| compound | symmetry | system | functional | result |
|---|---|---|---|---|
| Sc2S2BrI | - | two-dimensional structure | HISS | calculated widest gap in the density of states around EF 3.298 eV; calculated electronic gap between occupied and empty levels 3.298 eV |
| AlPtCaSr | R3m | - | MACE-MPA-0 (machine-learned potential) | cell volume per atom 31.4 Å3/atom |
| AlAgAuY (110) surface | F-43m | d_slab = 9.5 Å | DFT (PBEsol) | density of states N(E) averaged over approximately EF ± 0.2 eV 0.524 states/eV per atom |
| GaLaTeSe | Pm | - | r2SCAN meta-GGA | formation enthalpy -1.39 eV per atom |